DFT results

formula, symmetry, method, result
triclinic C12H4F4I2O2, "P-1, #2", r2SCAN+D3(BJ), formation energy from the elements -0.41 eV/atom
BaAt2, P-3m1, rev-vdW-DF2, V/N 54.0 Å³/atom